Simulation summary

* LiBiS2 in No. 141: r²SCAN+rVV10 net magnetization 0.0 μ_B/atom
* Al5As3S3 in Cm: HSE06+D3 enthalpy of formation -0.8 eV/atom